DFT results

Q: What does PET-MAD-S 1.6 (machine-learned potential) give for cubic RuPtP (No. 216)?
A: The longitudinal speed of sound in a polycrystal is 5.404 km/s, the transverse speed of sound in a polycrystal is 2.730 km/s and the elastic Debye temperature is 373.5 K.